With PET-MAD-S 1.6 (machine-learned potential), we obtain for Ti3TaC3 (No. 63) (+1.6% (010) biaxial strain) an energy relative to the unstrained structure of 7.241 meV/atom and a direction-averaged in-plane stress σ_ip (positive for tension) of 6.140 GPa. With PET-OMat-S (machine-learned potential), we obtain for Mn2Co21B6 (No. 225) (under biaxial strain of +1.5% in the (001) plane, other dimensions fixed) an energy relative to the unstrained structure of 5.800 meV/atom and a direction-averaged in-plane stress σ_ip (positive for tension) of 6.140 GPa. Calculations on Sn4GeTe5 (I4) (+2% biaxial strain in the (001) plane) with PET-OMAD-S (machine-learned potential) yield an energy relative to the unstrained structure of 8.703 meV/atom and a direction-averaged in-plane stress σ_ip (positive for tension) of 2.246 GPa. With PET-MAD-S 1.6+D3(BJ) (machine-learned potential), we obtain for C11H7N (No. 4) (+1.5% (001) biaxial strain) an energy relative to the unstrained structure of 0.236 meV/atom and a direction-averaged in-plane stress σ_ip (positive for tension) of 0.210 GPa. Calculations on In3GaTe3Se (Cm) (+0.75% uniaxial strain along [010]) with PET-OMAD-S (machine-learned potential) yield an energy relative to the unstrained structure of 0.201 meV/atom and a stress along the uniaxial loading direction (positive for tension) of 0.334 GPa. With PET-OMat-S (machine-learned potential), we obtain for Y3PdZn2 (No. 123) (uniaxial strain ε = +1.2% along [001]) an energy relative to the unstrained structure of 0.734 meV/atom and a stress along the uniaxial loading direction (positive for tension) of 0.855 GPa. Calculations on S (sulfur) (No. 58) (+2.4% (010) biaxial strain) with r2SCAN+D3(BJ) yield an energy relative to the unstrained structure of 1.388 meV/atom and a direction-averaged in-plane stress σ_ip (positive for tension) of 0.476 GPa. Calculations on Ba2Cu4Sn3Bi (No. 115) (-2% (100) biaxial strain) with PET-MAD-S 1.6 (machine-learned potential) yield an energy relative to the unstrained structure of 6.344 meV/atom and a direction-averaged in-plane stress σ_ip (positive for tension) of -2.214 GPa.